DFT results

A (101)-oriented surface of ZnBa2 [I4/mcm] (8.2 Å thick film) was studied in DFT (PBEsol), where its near-Fermi-level density of states (DOS, window half-width ≈ 0.2 eV) equals 1.470 states/eV per atom.

Within r2SCAN+D3(BJ)-ATM, a (10-10)-oriented surface of RhHfAs [P-62m] (5.7 Å thick film) is found to have a near-Fermi-level density of states (DOS, window half-width ≈ 0.2 eV) of 0.702 states/eV per atom.

SnAg4La5 [P4/mmm] was studied in r2SCAN+SOC, where its near-Fermi-level density of states (DOS, window half-width ≈ 0.2 eV) equals 0.896 states/eV per atom.

A (110)-oriented surface of Mo2V9 [C2/m] (7.9 Å thick film) was studied in r2SCAN+SOC, where its near-Fermi-level density of states (DOS, window half-width ≈ 0.2 eV) equals 1.225 states/eV per atom.